First-principles data

compound; case; functional; remark; result
one silicon atom on suspended defect-free monolayer 1H-WSe2; saddle-point configuration for penetration; HSE06-D3(BJ) on r²SCAN+rVV10 geometries; "bonds of the sheet break open; new bonds form within the sheet"; calculated Γ-point band gap (81-atom sheet supercell) 1.32 eV
isolated H atom on unsupported monolayer WSe2 (1H phase) with one upper-surface Se vacancy; landing site when arriving from above; r²SCAN+rVV10; -; calculated Γ-point band gap (80-atom sheet supercell) 0.69 eV